formula; system; method; Wiberg bond order from Co to the ligand's ring N; lowest Wiberg bond order from Co to water; highest Wiberg bond order from Co to water
[Co(C2H3N3)(H2O)5]3+ (solvent: water); "octahedral, singlet, ligand bound by 1 ring N, protonated at ring N; ligand, in any protonation state: 1,2,4-triazole"; ωB97M-V/SMD//B3LYP-D4 with no outer waters; 0.47; 0.30; 0.38